First-principles data

* BaPt2Ga4 (Immm): r²SCAN heat of formation -0.74 eV per atom